DFT results

PET-MAD-S 1.6 (machine-learned potential) gives Hf2Pt2GaBi (I-42d) a Voigt–Reuss–Hill shear modulus of 51.87 GPa, a Young's modulus E in the Hill approximation of 137.6 GPa, a single-crystal elastic constant C11 of 189.4 GPa, a single-crystal elastic constant C12 of 101.7 GPa, a single-crystal elastic constant C13 of 102.3 GPa and a single-crystal elastic constant C33 of 200.1 GPa.

r2SCAN gives an antimony-on-aluminum substitution in theta-CuAl2 (I4/mcm) (25% Sb doping) a density of electronic states g(E) within roughly 0.4 eV on either side of the Fermi level of 0.291 states/eV per atom.

r2SCAN predicts that CaFe3O5 (Cmcm) has a magnetic moment of 1.56 Bohr magnetons per atom.

r2SCAN predicts that a lanthanum-on-vanadium substitution in scheelite-type scandium vanadate (1 out of 8) has a lattice parameter a of 4.946 Å, a c-axis length of 10.70 Å, a mean distance between the dopant and its 4 nearest neighbours of 2.260 Å and a relative change in volume per atom of 4.667 %.

r2SCAN+SOC gives a neutral yttrium-site vacancy in Ga6RhY2 (P-3) (pure-element reservoirs, 27-atom supercell) a defect formation enthalpy ΔH_f of 2.95 eV.

r2SCAN gives a (10-10)-oriented surface of CuNiSr2 (P6_3/mmc) (film thickness 10.8 Å) a density of electronic states g(E) within roughly 0.2 eV on either side of the Fermi level of 0.582 states/eV per atom.

r2SCAN+rVV10 predicts that neutral interstitial nitrogen in Fe10ZrSi2 (C2/m) (pure-element reservoirs, 26-atom supercell) (remark: doubtful: it includes the strain energy of another functional's geometry) has a defect formation enthalpy ΔH_f of 0.35 eV.

PBEsol+U gives the (110) surface of NpO2 (Fm-3m) (9.4 Å film) (remark: doubtful: it includes the strain energy of another functional's geometry) a specific surface energy of 1.55 J/m2.

r2SCAN gives a mercury-on-gallium substitution (site 2 of 2) in AlGa2InAs4 (Pm) (1 out of 8) a lattice parameter a of 7.128 Å, a b-axis lattice constant of 4.108 Å, a c-axis length of 7.103 Å, a mean distance between the dopant and its 4 nearest neighbours of 2.620 Å and a relative change in volume per atom of 1.200 %.

r2SCAN+rVV10 gives MnSnSe4 (P2/m) an average spacing between neighboring layers of 6.068 Å.

HSE06 gives a neutral oxygen-site vacancy in RuZrBa2O6 (Fm-3m) (calculated in a cell of 30 atoms) a density of electronic states g(E) within roughly 0.4 eV on either side of the Fermi level of 0.077 states/eV per atom, a spin polarization near the Fermi level of -100 %, a total magnetization of the cell of 6 μB and a largest atomic spin magnetic moment of 1.687 μB.

r2SCAN gives a neutral zirconium-on-titanium antisite (site 2 of 2) in TiZrHfN3 (P2/m) (calculated in a cell of 24 atoms) a mean outward displacement of first-shell atoms from the defect site of 0.046 Å and a greatest distance moved by any host atom of 0.047 Å.